Calculated properties

* alpha-Al2O3, substitutional Bi impurity at the Al site, total magnetic moment 0 μB for q = 0 and 1 μB for q = -1: DFT-HSE06 ΔQ in the one-dimensional configuration coordinate diagram (0/-1) 3.68 amu^½ Å, maximum atomic displacement between charge states 0 and -1 0.23 Å
* the fifth transition state in the aqueous cleavage of the Ge-O bond of Ge(OH)F2-OGe(OH)3 (a cluster model of GeO2) by HF2⁻, 3 further explicit waters, etchant at 1 mol/L, associative path; at this point: H transfer: B3LYP-D4/C-PCM d(Ge–O) for the bond to the leaving group 1.957 Å, magnitude of the imaginary frequency ν‡ 597 cm-1
* α-cristobalite SiO2(101) with 4.9 single silanols per nm², N atom (in CH5InN; bonded to 2 H and In; accepting an H bond from O) of the adsorbed product of the step O-InMe2* + NH3 → O-InMe(NH2)* + CH4 (earlier: InMe3 binds at O-H and loses Me as CH4), coverage 0.61 per nm²: PBEsol ΔSCF on r2SCAN+rVV10 geometries (remark: its lab check passed, but had no case like this; the product may have lower forms) N 1s BE (vs. E_vac of the adsorbate-free surface, one-point calibration to experiment) 404.40 eV
* Ta_6 cluster on clean Si-Co-Si-trilayer-terminated CoSi2(111), lowest form found, unreacted with the surface: r2SCAN+rVV10 (remark: this method missed its lab check; a much lower form may have been missed; a larger cell may hold a lower, longer shape; rests on an intact structure that is metastable against reacting with the surface; the program warned about an electronic state; the heaped form may be barely stable, or a saddle) fragmentation energy into adsorbed clusters of 3 and 3 atoms -0.60 eV